Computed values

Crystal, Case, Method, Remark, Result
amorphous Si3N4 with 4.3×10¹⁴ cm⁻² NH2 and 4.3×10¹⁴ cm⁻² NH, "MoOF4 adsorbed on a full inhibitor layer of acetic acid (bound by AcOH + NH2* → C2H3O2* + NH3; 4.3 per nm²), less one molecule per cell,, A = 1.16 nm² per cell", transition-state theory on r²SCAN+rVV10, not checked against measurements; one patch of a glass that a learned potential made; the slab has a lower form; with estimated vibrations, "Arrhenius activation energy E_a,des for desorption of the intact molecule, T = 400 °C 1.24 eV; log10 of the frequency factor for molecular desorption in s⁻¹ at 400 °C 17.0; log10[k_des,mol (s⁻¹)] at 250 °C 5.0; log10[k_des,mol (s⁻¹)] at 400 °C 7.7; log10[k_des,mol (s⁻¹)] at 550 °C 9.4"
amorphous Al2O3 with 7.2 OH per nm², "dimethylbis(methylcyclopentadienyl)hafnium adsorbed, 2.22 nm² cell", transition-state theory on optB88-vdW//r²SCAN+rVV10, not checked against measurements; includes a surface proton's move; one patch of a glass that a learned potential made; the slab has a lower form, "Arrhenius activation energy E_a,des for desorption of the intact molecule, T = 250 °C 1.08 eV; log10[k_des,mol (s⁻¹)] at 150 °C 5.1; log10[k_des,mol (s⁻¹)] at 250 °C 7.6; log10[k_des,mol (s⁻¹)] at 350 °C 9.2; log10[k_des,mol (s⁻¹)] at 450 °C 10.4"
clean Mo(110), "trimethoxy(propyl)silane adsorbed, A = 1.12 nm² per cell", transition-state theory on rev-vdW-DF2//r²SCAN+rVV10, this method missed its lab check on desorption; the adsorbed molecule has a nearly broken bond, "Arrhenius activation energy E_a,des for desorption of the intact molecule, T = 250 °C 1.71 eV; log10[k_des,mol (s⁻¹)] at 150 °C 1.1; log10[k_des,mol (s⁻¹)] at 250 °C 5.0; log10[k_des,mol (s⁻¹)] at 350 °C 7.6; log10[k_des,mol (s⁻¹)] at 450 °C 9.5"
bare W(110), "MoF6 adsorbed on a full inhibitor layer of bis(dimethylamino)dimethylsilane (bound by SiMe2(NMe2)2 → SiC4H12N* + C2H6N*; 1.3 per nm²), less one molecule per cell,, 1.48 nm² cell", transition-state theory on optB88-vdW//r²SCAN+rVV10, not checked against measurements; with estimated vibrations, "Arrhenius activation energy E_a,des for desorption of the intact molecule, T = 400 °C 3.20 eV; log10[k_des,mol (s⁻¹)] at 250 °C -14.3; log10[k_des,mol (s⁻¹)] at 400 °C -7.4; log10[k_des,mol (s⁻¹)] at 550 °C -3.1"
clean Ru(0001), "tricarbonyl(trimethylenemethane)ruthenium adsorbed on a full inhibitor layer of 2,2,6,6-tetramethyl-3,5-heptanedione (enol) (bound by Hthd → C11H19O2* + ½ H2; 1.9 per nm²), A = 1.57 nm² per cell", transition-state theory on r²SCAN+rVV10, "not checked against measurements; the adsorbed precursor has a lower state, perhaps behind a barrier; with estimated vibrations", "Arrhenius activation energy E_a,des for desorption of the intact molecule, T = 250 °C 0.48 eV; log10 of the frequency factor for molecular desorption in s⁻¹ at 250 °C 17.6; log10[k_des,mol (s⁻¹)] at 150 °C 11.8; log10[k_des,mol (s⁻¹)] at 250 °C 12.9"
amorphous HfO2 film surface with an areal OH density of 6.7/nm², "tetrakis(dimethylamido)titanium adsorbed, A = 1.19 nm² per cell", transition-state theory on rev-vdW-DF2//r²SCAN+rVV10, not checked against measurements; includes a rearrangement of the surface; one patch of a glass that a learned potential made, "Arrhenius activation energy E_a,des for desorption of the intact molecule, T = 250 °C 1.28 eV; log10[k_des,mol (s⁻¹)] at 150 °C 7.2; log10[k_des,mol (s⁻¹)] at 250 °C 10.1; log10[k_des,mol (s⁻¹)] at 350 °C 12.1"
amorphous SiO2 film surface with an areal OH density of 4.1/nm², "HfCl4 adsorbed on a full inhibitor layer of trimethoxy(propyl)silane (bound by Si(nPr)(OMe)3 + H* → SiC5H13O2* + CH4O; 2.8 per nm²), less one molecule per cell,, A = 1.45 nm² per cell", transition-state theory on r²SCAN+rVV10, not checked against measurements; one patch of a glass that a learned potential made; the slab has a lower form; with estimated vibrations, "Arrhenius activation energy E_a,des for desorption of the intact molecule, T = 250 °C 1.28 eV; log10 of the frequency factor for molecular desorption in s⁻¹ at 250 °C 17.6; log10[k_des,mol (s⁻¹)] at 150 °C 2.3; log10[k_des,mol (s⁻¹)] at 250 °C 5.3; log10[k_des,mol (s⁻¹)] at 350 °C 7.2"
amorphous Ta2O5 film surface with an areal OH density of 4.7/nm², "HfCl4 adsorbed on a full inhibitor layer of acetic acid (bound by AcOH + OH* → C2H3O2* + H2O; 3.9 per nm²), less one molecule per cell,, A = 1.27 nm² per cell", transition-state theory on HSE06-D3(BJ)//r²SCAN+rVV10, not checked against measurements; one patch of a glass that a learned potential made; the slab has a lower form; with estimated vibrations, "Arrhenius activation energy E_a,des for desorption of the intact molecule, T = 250 °C 2.15 eV; log10[k_des,mol (s⁻¹)] at 150 °C -8.2; log10[k_des,mol (s⁻¹)] at 250 °C -3.3; log10[k_des,mol (s⁻¹)] at 350 °C 0.0"